Computed values

Sc₅InN₆ (scandium indium nitride) [Pmmm] was studied in r2SCAN, where its hole mass (harmonic mean over directions) equals 0.423 m_e.